With r2SCAN+U shifted to the HSE06 gap, we obtain for B2CrO6Pu (R-3) an onset of direct absorption at 1 per μm of 3.18 eV, a calculated onset above band gap of 0.03 eV, an onset of direct absorption at 10 per μm of 4.77 eV, a direct absorption at 589 nm of 0.00 per μm and an efficiency of an ideal solar cell 0.5 μm thick by direct absorption of 2.2 %.
Calculations on Cs3Sm2AcSe6 (C2/m) with r2SCAN+rVV10 shifted to the HSE06 gap (remark: 4f levels left out) yield an onset of direct absorption at 1 per μm of 3.19 eV, a calculated onset above band gap of 0.41 eV, an onset of direct absorption at 10 per μm of 3.36 eV, a direct absorption at 589 nm of 0.00 per μm and an efficiency of an ideal solar cell 0.5 μm thick by direct absorption of 2.6 %.
With r2SCAN shifted to the HSE06 gap, we obtain for CaGeO3 (R-3) an onset of direct absorption at 1 per μm of 6.16 eV, a calculated onset above band gap of 0.38 eV, an onset of direct absorption at 10 per μm of 6.56 eV, a direct absorption at 589 nm of 0.00 per μm and an efficiency of an ideal solar cell 0.5 μm thick by direct absorption of 0.0 %.
Calculations on Ni(UO2)2(AsO4)2·12H2O (P-1) with r2SCAN+U+rVV10 shifted to the HSE06 gap yield an onset of direct absorption at 1 per μm of 5.14 eV, a calculated onset above band gap of 0.92 eV, an onset of direct absorption at 10 per μm of 5.67 eV, a direct absorption at 589 nm of 0.00 per μm and an efficiency of an ideal solar cell 0.5 μm thick by direct absorption of 0.0 %.
Calculations on FrH3Zn (P2_1/c) with r2SCAN shifted to the HSE06 gap yield an onset of direct absorption at 1 per μm of 4.94 eV, a calculated onset above band gap of 0.23 eV, an onset of direct absorption at 10 per μm of 5.28 eV, a direct absorption at 589 nm of 0.00 per μm and an efficiency of an ideal solar cell 0.5 μm thick by direct absorption of 0.0 %.
With r2SCAN shifted to the HSE06 gap, we obtain for LaN4SrTc (P2_1/m) an onset of direct absorption at 1 per μm of 3.01 eV, a calculated onset above band gap of 0.16 eV, an onset of direct absorption at 10 per μm of 3.40 eV, a direct absorption at 589 nm of 0.00 per μm and an efficiency of an ideal solar cell 0.5 μm thick by direct absorption of 4.6 %.
With r2SCAN+rVV10 shifted to the HSE06 gap, we obtain for PN4H8I (P4/nbm) an onset of direct absorption at 1 per μm of 5.42 eV, a calculated onset above band gap of 0.21 eV, an onset of direct absorption at 10 per μm of 6.60 eV, a direct absorption at 589 nm of 0.00 per μm and an efficiency of an ideal solar cell 0.5 μm thick by direct absorption of 0.0 %.
Calculations on Sn(SO4)2·2H2O (P2_1/c) with r2SCAN+rVV10 shifted to the HSE06 gap yield an onset of direct absorption at 1 per μm of 6.26 eV, a calculated onset above band gap of 0.49 eV, an onset of direct absorption at 10 per μm of 6.69 eV, a direct absorption at 589 nm of 0.00 per μm and an efficiency of an ideal solar cell 0.5 μm thick by direct absorption of 0.0 %.
With r2SCAN+U+rVV10 shifted to the HSE06 gap, we obtain for Cl6KTl2V (R-3) an onset of direct absorption at 1 per μm of 3.61 eV, a calculated onset above band gap of 0.84 eV, an onset of direct absorption at 10 per μm of 4.81 eV, a direct absorption at 589 nm of 0.00 per μm and an efficiency of an ideal solar cell 0.5 μm thick by direct absorption of 1.9 %.
Calculations on C11H13BrO2Se (Cc) with r2SCAN+rVV10 shifted to the HSE06 gap yield an onset of direct absorption at 1 per μm of 3.86 eV, a calculated onset above band gap of 0.08 eV, an onset of direct absorption at 10 per μm of 4.45 eV, a direct absorption at 589 nm of 0.00 per μm and an efficiency of an ideal solar cell 0.5 μm thick by direct absorption of 0.1 %.
Calculations on AsHO5Sn (P-1) with r2SCAN shifted to the HSE06 gap yield an onset of direct absorption at 1 per μm of 5.23 eV, a calculated onset above band gap of 0.71 eV, an onset of direct absorption at 10 per μm of 5.80 eV, a direct absorption at 589 nm of 0.00 per μm and an efficiency of an ideal solar cell 0.5 μm thick by direct absorption of 0.0 %.
Calculations on AuBr3Rb4 (Cmmm) with r2SCAN+rVV10 shifted to the HSE06 gap yield an onset of direct absorption at 1 per μm of 3.95 eV, a calculated onset above band gap of 0.00 eV, an onset of direct absorption at 10 per μm of 4.05 eV, a direct absorption at 589 nm of 0.00 per μm and an efficiency of an ideal solar cell 0.5 μm thick by direct absorption of 0.0 %.